formula  space group  system  functional  remark  result
CaHF  Pnma, orthorhombic  gap: HSE06, wavelength: 589, thickness: 500  r2SCAN+rVV10 with independent particles and HSE06's gap, where absorption reaches 1 per μm  by direct transitions alone, 0.32 eV above the indirect gap  optical absorption edge taken at α = 1 μm⁻¹ 6.07 eV
Cd3Ti4S8Cl6  P-3, trigonal  -  an independent-particle absorption spectrum (r2SCAN+D4, shifted to HSE06's gap)  -  optical absorption edge taken at α = 1 μm⁻¹ 0.85 eV; ion-clamped dielectric constant within the independent-particle approximation (IPA) 8.25; IPA birefringence Δn(0) in the static limit 0.849; static refractive index in the independent-particle approximation 2.87; calculated absorption onset relative to the band gap 0.10 eV